First-principles data

When ordered TiSi0.5Ge0.5 (Pmmm) ([010]–[001] shear strain: +4.5%) is calculated with r2SCAN meta-GGA, the near-Fermi-level density of states (DOS, window half-width ≈ 0.2 eV) is 0.515 states/eV per atom, the strain energy E_s is -1.302 meV atom⁻¹ and the σ_shear is -0.349 GPa.
When BiFeTe3 (Pm-3m) is calculated with WC, the near-Fermi-level density of states (DOS, window half-width ≈ 0.2 eV) is 1.044 states/eV per atom, the spin polarization near E_F is -29.65 % and the maximum local spin moment is 2.324 Bohr magnetons.
We ran vdW-DF-cx on Mg3B5C (Amm2) (+1.2% biaxial strain in the (010) plane) and found that its near-Fermi-level density of states (DOS, window half-width ≈ 0.2 eV) is 0.157 states/eV per atom.
When TaReS3Se (P3m1) is calculated with DFT-LDA, the near-Fermi-level density of states (DOS, window half-width ≈ 0.2 eV) is 0.707 states/eV per atom and the maximum local spin moment is 0.000 Bohr magnetons.
When hexagonal Co2Ge (P6_3/mmc) is calculated with DFT-LDA, the near-Fermi-level density of states (DOS, window half-width ≈ 0.2 eV) is 1.086 states/eV per atom.
When Ti2Nb2CN3 (Pmmm) is calculated with DFT-LDA (remark: doubtful: the k-mesh, or the interpolation on it, may be too coarse), the near-Fermi-level density of states (DOS, window half-width ≈ 0.2 eV) is 0.400 states/eV per atom.
When RuRh (C2) ((010) biaxial strain, ε_∥ = +1%, ε_⊥ = 0) is calculated with DFT (PBEsol), the near-Fermi-level density of states (DOS, window half-width ≈ 0.2 eV) is 0.989 states/eV per atom, the strain energy E_s is 5.916 meV atom⁻¹ and the mean biaxial stress (tension positive) is 7.321 GPa.
We ran DFT (PBEsol) on CrCoAs (P4/nmm) (+1.5% isotropic strain within the (001) plane) and found that its near-Fermi-level density of states (DOS, window half-width ≈ 0.2 eV) is 0.978 states/eV per atom, its spin polarization near E_F is 65.26 % and its maximum local spin moment is 2.087 Bohr magnetons.
When TaNb2CN2 (P3m1) is calculated with DFT-LDA, the near-Fermi-level density of states (DOS, window half-width ≈ 0.2 eV) is 0.409 states/eV per atom.
When AlMoN2 (P-3m1) (using the CrMoN2 cell parameters) is calculated with DFT (PBEsol), the near-Fermi-level density of states (DOS, window half-width ≈ 0.2 eV) is 0.260 states/eV per atom and the avg. Fermi velocity v_F is 6.519 10⁵ m/s.
When ZrScInC (P-6m2) is calculated with rev-vdW-DF2, the near-Fermi-level density of states (DOS, window half-width ≈ 0.2 eV) is 0.620 states/eV per atom.
We ran DFT (PBE) on CoIrAl2 (P4/mmm) and found that its near-Fermi-level density of states (DOS, window half-width ≈ 0.2 eV) is 0.280 states/eV per atom, its avg. Fermi velocity v_F is 4.485 10⁵ m/s, its spin polarization near E_F is 33.11 % and its maximum local spin moment is 0.369 Bohr magnetons.
When W2MoGeSi5 (Cm) (+2% isotropic strain within the (100) plane) is calculated with r2SCAN+rVV10, the near-Fermi-level density of states (DOS, window half-width ≈ 0.2 eV) is 0.084 states/eV per atom.
When Pd2Ni2SiGe3 (Pm) (+1% isotropic strain within the (001) plane) is calculated with DFT (PBEsol), the near-Fermi-level density of states (DOS, window half-width ≈ 0.2 eV) is 0.288 states/eV per atom, the strain energy E_s is 1.799 meV atom⁻¹ and the mean biaxial stress (tension positive) is 2.015 GPa.
We ran rSCAN on PtCu6Al (R-3m) and found that its near-Fermi-level density of states (DOS, window half-width ≈ 0.2 eV) is 0.324 states/eV per atom.
When PtCdSi (F-43m) is calculated with SCAN, the near-Fermi-level density of states (DOS, window half-width ≈ 0.2 eV) is 0.401 states/eV per atom and the avg. Fermi velocity v_F is 10.03 10⁵ m/s.
We ran DFT (PBE) on CoCuSbAs (P3m1) and found that its near-Fermi-level density of states (DOS, window half-width ≈ 0.2 eV) is 0.734 states/eV per atom and its avg. Fermi velocity v_F is 4.072 10⁵ m/s.
We ran DFT (PBE) on Pt2Mo-type MoNi2 (-1% isotropic strain within the (001) plane) and found that its near-Fermi-level density of states (DOS, window half-width ≈ 0.2 eV) is 0.730 states/eV per atom, its avg. Fermi velocity v_F is 3.727 10⁵ m/s, its strain energy E_s is 3.883 meV atom⁻¹ and its mean biaxial stress (tension positive) is -5.135 GPa.
When ordered Sn0.375Ge0.625 (P3m1) (uniaxial strain ε = +1.5% along [11-20]) is calculated with DFT (PBEsol), the near-Fermi-level density of states (DOS, window half-width ≈ 0.2 eV) is 0.154 states/eV per atom, the strain energy E_s is 1.021 meV atom⁻¹ and the longitudinal stress in uniaxial tension (+) or compression (−) is 0.943 GPa.
We ran DFT (PBEsol) on ordered Hf0.2Ti0.8N (I4/m) (uniaxial strain ε = -2.4% along [100]) and found that its near-Fermi-level density of states (DOS, window half-width ≈ 0.2 eV) is 0.413 states/eV per atom.
When GaAlBi2 (R3m) is calculated with r2SCAN meta-GGA (remark: doubtful), the near-Fermi-level density of states (DOS, window half-width ≈ 0.2 eV) is 0.029 states/eV per atom.
We ran DFT (PBEsol) on HgGeBi2 (P3m1) and found that its near-Fermi-level density of states (DOS, window half-width ≈ 0.2 eV) is 0.486 states/eV per atom and its avg. Fermi velocity v_F is 4.335 10⁵ m/s.
When VZrC2 (P4/mmm) is calculated with DFT (PBEsol), the near-Fermi-level density of states (DOS, window half-width ≈ 0.2 eV) is 0.467 states/eV per atom and the avg. Fermi velocity v_F is 4.067 10⁵ m/s.
When HfZrSi2 (Pmc21) is calculated with r2SCAN meta-GGA, the near-Fermi-level density of states (DOS, window half-width ≈ 0.2 eV) is 0.229 states/eV per atom.
When CsCl-type MgSc (uniaxial strain ∥ [110]: +2%, transverse dimensions constant) is calculated with rVV10, the near-Fermi-level density of states (DOS, window half-width ≈ 0.2 eV) is 1.275 states/eV per atom and the avg. Fermi velocity v_F is 3.007 10⁵ m/s.
We ran DFT (PBEsol) on CuTlO2 (R-3m) and found that its near-Fermi-level density of states (DOS, window half-width ≈ 0.2 eV) is 0.573 states/eV per atom and its avg. Fermi velocity v_F is 2.509 10⁵ m/s.
We ran WC on Pb5C4Ge (Imm2) and found that its near-Fermi-level density of states (DOS, window half-width ≈ 0.2 eV) is 0.108 states/eV per atom.
When Hf2CO (R-3m) is calculated with DFT (PBEsol), the near-Fermi-level density of states (DOS, window half-width ≈ 0.2 eV) is 0.261 states/eV per atom and the avg. Fermi velocity v_F is 7.283 10⁵ m/s.
We ran DFT (PBE) on Mn2PAs (Pmc21) (-1.5% biaxial strain in the (001) plane) and found that its near-Fermi-level density of states (DOS, window half-width ≈ 0.2 eV) is 0.566 states/eV per atom, its spin polarization near E_F is -50.95 %, its maximum local spin moment is 1.666 Bohr magnetons, its strain energy E_s is 5.527 meV atom⁻¹ and its mean biaxial stress (tension positive) is -4.327 GPa.
When C15 ZrZn2 (Fd-3m) is calculated with rev-vdW-DF2, the near-Fermi-level density of states (DOS, window half-width ≈ 0.2 eV) is 1.243 states/eV per atom.
When rhombohedral Sb (uniaxial strain ε = -0.5% along [11-20]) is calculated with DFT (PBE) (remark: doubtful), the near-Fermi-level density of states (DOS, window half-width ≈ 0.2 eV) is 0.063 states/eV per atom.
When ordered TiSe0.5S0.5 (Imm2) (-1.5% isotropic strain within the (100) plane) is calculated with DFT (PBEsol) (remark: doubtful), the near-Fermi-level density of states (DOS, window half-width ≈ 0.2 eV) is 0.210 states/eV per atom.